DFT results

hafnium oxide (HfO) (P-62m) was studied in SOGGA11, where its N(E) within ~0.4 eV of EF equals 0.047 states/eV per atom.

Within r²SCAN, a neutral Ta-on-Sb antisite in Ti5TaSb2 (P-4m2) (32-atom cell) is found to have a N(E) within ~0.4 eV of EF of 1.203 states/eV per atom.

Within HSE, Cr_W in Ta-W-Mn compound Ta2WMn (Fm-3m) (12.5% Cr-doped) is found to have a N(E) within ~0.4 eV of EF of 0.631 states/eV per atom.

AuCa6Ga12Mg6Pd11 (P31m) was studied in HSE, where its N(E) within ~0.4 eV of EF equals 0.352 states/eV per atom.

Within r²SCAN, gold silver aluminum telluride (Au2AgAlTe4) (I-42m) is found to have a N(E) within ~0.4 eV of EF of 0.527 states/eV per atom.

Neutral V_Zn in Ir-Zn-Ga compound IrZnGa (P-62m) (calculated in a cell of 27 atoms) was studied in HSE, where its N(E) within ~0.4 eV of EF equals 0.296 states/eV per atom.

Within rev-vdW-DF2, the W-Al compound WAl5 (P6_322) is found to have a N(E) within ~0.4 eV of EF of 0.190 states/eV per atom.

zirconium ruthenium sulfide (Zr6RuS) (P-1) was studied in r²SCAN, where its N(E) within ~0.4 eV of EF equals 0.677 states/eV per atom.